Computed values

Within PET-OMat-S (machine-learned potential), hexagonal zinc monosulfide is found to have a directionally averaged lattice thermal conductivity κ_L at 300 K of 32.86 W/m·K, an in-plane (⊥ c) lattice thermal conductivity at 300 K of 32.38 W/m·K, a κ_ph ∥ c at 300 K of 33.82 W/m·K and a mean phonon thermal conductivity κ_ph at 300 K, excluding phonon-isotope scattering of 36.11 W/m·K. Measurements on ZnS (F-43m) find a thermal conductivity of 27 W/(m K) (m-ZnS grade). Measurements on ZnS (phase not stated) find a thermal conductivity of 27 W/(m K) (grade ZnS(m)). Measurements on ZnS (wurtzite, P63mc) find a thermal conductivity of 27 W/(m K) (in the basal plane). Within PBEsol, tetragonal Al2ZnTa (I-4m2) is found to have a min. optical phonon freq. at Γ (imag. as negative) of 134.3 1/cm. Within HSE06, niobium indium carbide MAX phase is found to have a volume of 16 Å^3/atom. monoclinic RuOsAs4 (P2/m) was studied in r²SCANh, where its theoretical band-gap energy equals 1.2 eV. Within PBEsol, monoclinic AlCrCu2O4 (C2/m) is found to have a crystallographic density D_x of 5.509 g/cc, an avg. NN distance r_NN of 1.863 angstrom, a cell length a of 4.927 angstrom, a b-axis length of 2.899 angstrom, a cell parameter along the c axis of 11.40 angstrom and a lattice angle β of the conventional cell of 90.40 degrees. cubic SnRh2Li (Fm-3m) was studied in HSE06, where its formation energy per atom equals -0.8 eV per atom. Within PET-OMat-S (machine-learned potential), HfTiCu (I4mm) (remark: without LO-TO splitting) is found to have a maximum zone-center phonon frequency (no LO-TO splitting) of 242 1/cm. tetragonal TiCuP2 (P4/nmm) was studied in MACE-MPA-0 (machine-learned potential), where its min. optical phonon freq. at Γ (imag. as negative) equals 107.8 1/cm. Within PBEsol, SrPdMnSiGe (C2) is found to have a DOS near E_F (about ±0.4 eV) of 0.607 states/eV per atom, a spin polarization P close to the Fermi level of 3.47 %, a frequency of the highest optical mode at Γ in the computed cell of 325.0 1/cm, a maximum spin magnetic moment on a single atom of 2.964 μ_B and a mixing energy relative to SrPdMnGe2 and SrPdMnSi2 in the I-4m2 structure of 0.283 meV/atom. Within PET-OMat-S (machine-learned potential), Mn2RuSi (F-43m) is found to have a min. optical phonon freq. at Γ (imag. as negative) of 255.5 1/cm. Within optB88-vdW, monoclinic yttrium monoaluminate (P21/m) is found to have a formation energy per atom of -3.7 eV per atom. When YAlO3 (perovskite, Pnma) is measured, the formation enthalpy is -1813.4 kJ/mol (298 K). beta-CsSiH3 was studied in PET-OMAD-S (machine-learned potential) (remark: without LO-TO splitting), where its maximum zone-center phonon frequency (no LO-TO splitting) equals 1864 1/cm. MgScAu2 (P4/mmm) was studied in HSE06 (remark: doubtful: it includes the strain energy of another functional's geometry), where its formation energy per atom equals -0.7 eV per atom. Within PET-OMat-S (machine-learned potential), trigonal Al2B (P-3m1) (remark: without LO-TO splitting) is found to have a maximum zone-center phonon frequency (no LO-TO splitting) of 975 1/cm. Within PBEsol, hexagonal AlYAg (P63/mmc) is found to have an elastic modulus C33 of 88.25 GPa, an elastic modulus C44 of 46.70 GPa, a VRH Poisson's ratio of 0.259, an isotropic aggregate V_P of 4.881 km/s, a S-wave velocity of the polycrystalline material of 2.784 km/s and a Debye temperature from elastic wave velocities of 334.3 K. monoclinic Sn2PtHfS8 (C2/m) was studied in PBEsol (remark: without LO-TO splitting), where its maximum zone-center phonon frequency (no LO-TO splitting) equals 331 1/cm.